DFT results

Calculations on AuCsF5 (space group C2/m) with r²SCAN yield a N(E) within ~0.2 eV of EF of 0.060 states/eV per atom, a GH of 9.87 GPa, a VRH Young's modulus of 25.58 GPa, a VRH Poisson's ratio of 0.296, a longitudinal wave velocity of the polycrystalline aggregate of 2.486 km s⁻¹ and a polycrystalline shear wave velocity of 1.338 km s⁻¹.